Simulation summary

PtRh in R-3m | PET-OMat-S (machine-learned potential) | lowest zone-center optical phonon frequency (negative if imaginary): 57.11 cm^-1
Ba2Bi2O2S3 in C2/m, -2.25% biaxial strain in the (100) plane, other dimensions held | r2SCAN | lowest zone-center optical phonon frequency (negative if imaginary): 49.15 cm^-1 | average high-frequency dielectric constant: 6.988 | long-wavelength index of refraction (isotropic average): 2.644
Ga3In2P4Sb in R3m, +0.8% biaxial strain parallel to (0001) | PBEsol | lowest zone-center optical phonon frequency (negative if imaginary): 37.35 cm^-1
Cl3Cs2K in P-3m1 | PET-MAD-S 1.6 (machine-learned potential) | lowest zone-center optical phonon frequency (negative if imaginary): 44.72 cm^-1
wurtzite-derived N2SiZn, applied [001]–[100] shear of +3.6% | r2SCAN | lowest zone-center optical phonon frequency (negative if imaginary): 144.8 cm^-1 | average high-frequency dielectric constant: 4.800 | long-wavelength index of refraction (isotropic average): 2.191 [experimental value: N2SiZn (Pna21): refractive index = 2.179 (film, at 676.4 nm, in the basal plane, TE min guided mode, assumed to be n_x)]
Cr2Mn3Al in P4/mmm, at 20 GPa | PBEsol | lowest zone-center optical phonon frequency (negative if imaginary): 147.3 cm^-1
NbPtRu2 in P4/mmm, applied [100]–[001] shear of +1.12% | PET-OMat-S (machine-learned potential) | lowest zone-center optical phonon frequency (negative if imaginary): 120.9 cm^-1
BeP2Si in I-42d | PBEsol | lowest zone-center optical phonon frequency (negative if imaginary): 177.9 cm^-1 | lattice thermal conductivity (κ_xx + κ_yy + κ_zz)/3 at 300 K: 131.3 W/m-K | in-plane (⊥ c) lattice thermal conductivity at 300 K: 128.2 W/m-K | lattice thermal conductivity parallel to c (300 K): 137.7 W/m-K | isotropic average of the lattice thermal conductivity tensor at 300 K in the absence of isotopic disorder: 133.2 W/m-K
GaAl4P5 in I-4, +1% biaxial strain in the (110) plane | PBEsol | lowest zone-center optical phonon frequency (negative if imaginary): 131.3 cm^-1 | average high-frequency dielectric constant: 8.768 | long-wavelength index of refraction (isotropic average): 2.961
AgAuK2Te2 in P-6m2 | N12 | lowest zone-center optical phonon frequency (negative if imaginary): 40.47 cm^-1
Ga2Al3Bi5 in I-4m2 | LDA | lowest zone-center optical phonon frequency (negative if imaginary): 36.39 cm^-1
Cs2F2H4K3Na in C2, +0.5% biaxial strain parallel to (001) | r2SCAN | lowest zone-center optical phonon frequency (negative if imaginary): -42.01 cm^-1 | average high-frequency dielectric constant: 2.472 | long-wavelength index of refraction (isotropic average): 1.572